Simulation summary

Within DFT (r2SCAN), monoclinic vanadium chromium arsenide VCr$_3$As$_4$ (space group P2/m) is found to have a formation energy from the elements of -0.46 eV atom⁻¹.

Within DFT (r2SCAN), tetragonal palladium gallium telluride Pd$_6$GaTe (space group P4/mmm) is found to have a mean Bader basin volume V$_{Bader}$ of Pd of 15.7 Å³, a mean Bader basin volume V$_{Bader}$ of Ga of 12.2 Å³ and a mean Bader basin volume V$_{Bader}$ of Te of 18.8 Å³.

Within r2SCAN+rVV10, triclinic In$_2$S$_3$Si (space group P$\bar{1}$) is found to have an energy above hull (E$_{hull}$) of 83 meV atom⁻¹, a cohesive energy of the solid of 3.80 eV atom⁻¹ and a density of 3.91 g/cm³.

tetragonal rubidium zinc hydride Rb$_3$ZnH$_5$ (space group I4/mcm) was studied in DFT (r2SCAN), where its cell volume per atom equals 19.8 Å^3/atom.

hexagonal cerium iridium boride CeIr$_3$B$_2$ (space group P6/mmm) was studied in DFT (r2SCAN), where its minimum iridium–boron bond distance d$_{min}$ equals 2.21 angstrom and its shortest Ce–Ce bond length equals 3.05 angstrom.

tetragonal lanthanum cobalt ruthenium silicide La$_2$CoRuSi$_2$ (space group P$\bar{4}$m2) was studied in DFT (r2SCAN), where its electron occupation of the 5d subshell per lanthanum atom equals 2.3, its mean energy of the filled lanthanum 5d states measured from the Fermi level equals -1.95 eV, its electron occupation of the 4f subshell per lanthanum atom equals 0.2, its mean energy of the filled lanthanum 4f states measured from the Fermi level equals -1.77 eV, its electron occupation of the 3d subshell per cobalt atom equals 7.9 and its mean energy of the filled cobalt 3d states measured from the Fermi level equals -1.74 eV.

CsNp3O9 (space group P6/mmm) was studied in DFT (r2SCAN), where its formation energy from the elements equals -3.00 eV atom⁻¹.

ZrAgInAl (space group Pmmm) was studied in DFT (r2SCAN), where its formation energy from the elements equals -0.33 eV atom⁻¹.

tetragonal Mg$_5$ZrPd$_4$ intermetallic (space group P4/mmm) was studied in DFT (r2SCAN), where its stiffness matrix element C$_{11}$ equals 106 GPa, its stiffness matrix element C$_{12}$ equals 83.8 GPa, its stiffness matrix element C$_{13}$ equals 83.2 GPa, its stiffness matrix element C$_{33}$ equals 107 GPa, its stiffness matrix element C$_{44}$ equals 62.9 GPa and its stiffness matrix element C$_{66}$ equals 45.9 GPa.

Within DFT (r2SCAN), TiNb3Ir4 (space group P4/mmm) is found to have a shear modulus of 106 GPa, an elastic modulus (E) of 282 GPa, a Poisson's ratio σ of 0.32, a density of 14.6 g/cm³, a bulk modulus (K) of 267 GPa and a universal elastic anisotropy (A$_U$) of 0.53.

Within DFT (r2SCAN), tetragonal lithium thorium bismuth sulfide LiThBiS (space group P4/nmm) is found to have a calculated band gap E$_g$ of 0.42 eV.

rhombohedral Hf$_4$Co$_2$IrCu intermetallic (space group R$\bar{3}$m) was studied in DFT (r2SCAN), where its magnitude of m$_s$(Hf) with SOC equals 0.12 Bohr magnetons, its magnitude of m$_s$(Co) with SOC equals 1.55 Bohr magnetons, its magnitude of m$_s$(Ir) with SOC equals 0.18 Bohr magnetons and its net spin magnetic moment including spin–orbit interaction equals 2.07 μB per formula unit.